Calculations on the reaction iPrOH → OiPr* + H* (by O-H scission; iPrOH = isopropanol) on clean Ru(0001) (1.01 nm² supercell, gas pressure 10 Pa) with transition-state theory on optB88-vdW//r2SCAN+rVV10 (remark: r2SCAN+rVV10 missed its lab check on sticking probabilities; with estimated vibrations) yield an Arrhenius activation energy of the surface reaction starting from the adsorbed state at 250 °C of 0.53 eV, a log10 of the forward rate constant from the adsorbed state (s⁻¹) at 250 °C of 7.6, a log kb (base 10, backward reaction, s⁻¹) at 250 °C of 0.4 and a log10 of the probability of reaction per gas-surface collision at 250 °C of -0.8. Calculations on the reaction CNH* → NH* + C* on N-terminated ε-TaN(10-11) with optB88-vdW//rev-vdW-DF2 (remark: not checked against measurements) yield a ΔE of reaction with adsorbates at infinite separation of -0.59 eV. With r2SCAN+rVV10, we obtain for acetic acid adsorbed on bare Si0.5Ge0.5(100), with buckled dimers (p(2×2)) (coverage 0.82 per nm², intact) (remark: this method missed its lab check; one random arrangement of the alloy) an Ead (negative values indicate attraction to the surface) of -1.42 eV. With ωB97X-D3(BJ), we obtain for the transition state of the gas-phase reaction HN(CH3)2 + Si(OH)(OSiH3)3 → H2O + Si(OSiH3)3(N(CH3)2) (singlet path, step 1 of 2; second reactant: a molecular model of a lone silanol; surface modeled: silica) a r_Si–N (bond formed during the reaction) of 1.87 Å and a bond order (Mayer) of the Si–N bond formed on going from reactants to products of 0.81.